LiHf2N3 in C2/m was studied in r2SCAN (remark: doubtful), where its CBM effective mass equals 0.64 m_e. CdZn2Te3 in Imm2 was studied in vdW-DF2, where its CBM effective mass equals 0.05 m_e. A sheet of Na2ZrCl6 in R-3 (4 layers) was studied in HSEsol (remark: doubtful), where its CBM effective mass equals 2.35 m_e. Within PBEsol, Cu2SiO3 in Cmc21 (remark: doubtful: it relaxed to a cell whose proportions differ from the given one's by over 8%) is found to have a CBM effective mass of 0.72 m_e.